DFT results

At the mBEEF level, PbSi₅C₂ (space group #38) shows a volume of 16.2 Å³/atom.